Bi3 S2 Sb1 Se1 Te3 (Cm) was studied in DFT-LDA (remark: doubtful: it includes the strain energy of another functional's geometry), where its energy of mixing from Bi3SbS3Te3 and Bi3SbSe3Te3 in the Cm structure equals -1.858 meV/atom.